[r2SCAN meta-GGA] hexagonal SiC (P6_3mc, No. 186), B4 structure, tensile axis ∥ [0001], uniaxial stress state: true stress at 1% tensile strain = 5.60 GPa, true stress at 2.5% tensile strain = 13.5 GPa, true stress at 5% tensile strain = 25.4 GPa, true stress at 7.5% tensile strain = 35.1 GPa, true stress at 10% tensile strain = 42.5 GPa, true stress at 12.5% tensile strain = 47.0 GPa
[HSE06 on r²SCAN geometries] Cd-doped InSb (F-43m, 9.0×10²⁰ cm⁻³, 6.25% of In sites substituted), periodic doping, neutral charge state, lattice vectors held at pristine r2SCAN+rVV10 values, SOC off (remark: this method missed its lab check): Burstein–Moss shift of the undoped host at the same hole concentration in the rigid-band approximation = 0.608 eV, rigid-band m*_opt of the dopant-free host at matched hole concentration = 0.393 mₑ, bare plasma energy for the same number of holes in the rigid bands of the undoped host = 1.78 eV
[r²SCAN on HSE06 geometries] GaN, Zn_Ga–Li_Ga center, charge -1, spin 1, about Cs symmetry, nucleus: N with 3 Ga at 1.95 Å and 1 Li at 2.28 Å, with the most spin (remark: in a test radical the isotropic part was over 25% off the all-electron value): isotropic ¹⁴N hfcc = 22.4 MHz, axial part b of the ¹⁴N hyperfine interaction (A∥ = a_iso + 2b) = 15.8 MHz
[PBEsol on r²SCAN+rVV10 geometries] (V, Li) co-doped rutile TiO2 with 3 V and 1 Li on Ti sites in 16 formula units, lowest in energy of the arrangements tried, relaxed to σij = 0, P1 space group, indexed on the ideal rutile cell with a ≤ b (remark: not checked against measurements): ⟨Z*aa⟩ of Li = 1.26 e, avg. Li Born effective charge (BEC, bb component) = 1.26 e, average Born effective charge of Li along the c axis = 1.44 e, ⟨Z*aa⟩ of O = -2.85 e, avg. O Born effective charge (BEC, bb component) = -2.85 e, average Born effective charge of O along the c axis = -3.38 e
[r2SCAN meta-GGA] amorphous multicomponent oxide with In, Ga and Zn cations in a mole ratio of 1:4:1, Zn atom (neighbours O at 1.92, 1.92, 1.97 and 1.99 Å; nearest metal Ga at 3.10 Å; 3.15 Å from the defect) at interstitial H (charge +1; as a hydroxyl; nearest metals Ga at 2.3 Å, In at 2.8 Å, Ga at 3.0 Å, Zn at 3.1 Å and Ga at 3.2 Å) (remark: such values missed their lab check; a learned potential made the glass; includes a lasting rearrangement of the glass; the sign means little, as η is near 1): ⁶⁷Zn quadrupole coupling constant (C_Q) = 12.3 MHz, quadrupolar asymmetry = 0.97
[r²SCAN+rVV10] α-cristobalite SiO2(101) surface with 4.9 single silanols/nm², etch step (*NH)Si(CH3)3 + HF(g) + H2O(g) → *NH2 + H2O(g) + SiF(CH3)3(g) (HF breaking the last Si-N back bond, with H2O as the proton's relay), 1.63 nm² slab model (remark: not checked against measurements): overall reaction energy (isolated reactants to isolated products) = -0.50 eV, ΔE on going from isolated reactants to isolated products at the preferred site among those tested = -0.73 eV, reaction energy ΔEr (free reactants to adsorbed products, desorption excluded) = -1.74 eV
[r²SCAN with semicore states] non-crystalline Ga-Zn oxide of metal composition Ga:Zn = 2:1, O atom (bonded to 2 Ga and 1 Zn at 1.85 to 1.99 Å), pristine, quenched model 5 (remark: such values missed their lab check; a learned potential made the glass): ¹⁷O quadrupole coupling C_Q (eQV_zz/h) = 5.80 MHz
[r²SCAN+rVV10] single Nb adatom on bare W-terminated WC(0001) (remark: this method missed its lab check on barriers): lowest hopping diffusion barrier = 0.400 eV
[HSE06 (relaxed in HSE06)] an O vacancy in amorphous In-Si oxide (In:Si = 5:1), mean over sites, Fermi level at the conduction band minimum, against ½O2 (remark: a learned potential made the glass; not checked against measurements; some of its traps are shallow in r2SCAN, and may ionise in a larger cell): E^f (q = 0) = 3.76 eV
[ωB97X-D3(BJ)] gas-phase proton-transfer reaction Hf(OH)2Cl2 + H2O → Hf(OH)3Cl + HCl: length of the new hafnium–oxygen bond in the first reaction product = 1.92 Å, first-product Mayer bond order for the newly created Hf–O bond = 1.04, charge on Hf in the first product from Hirshfeld population analysis = 0.83 e, length of the newly formed H–Cl bond in the second product = 1.28 Å, H–Cl Mayer bond order in the second product (new bond) = 0.99
[PBEsol on HSE06 geometries] ZrSiO4 (I41/amd), N on O's site next to N on O's site, charge +1, spin 1/2, about C1 symmetry, nucleus: Zr with 6 O at 2.06 to 2.42 Å and 2 N at 2.16 to 2.25 Å, 2.16 Å from the atom with the most spin (remark: a lower, rearranged state exists; the isotropic part lacks core polarization): ⁹¹Zr dipolar hyperfine term T (A∥ = a_iso + 2T) = -2.97 MHz
[r²SCAN+rVV10] InP(110) (clean surface), C atom (bonded to 3 H and N; one of 8 alike) of intact adsorbed Hf(NMe2)4, adsorption density 0.68 nm⁻²: d_min(C–H) = 1.09 Å, maximum C–H bond length = 1.10 Å, carbon–nitrogen bond length = 1.47 Å, vertical position with respect to the top non-H surface atom prior to adsorption = 1.9 Å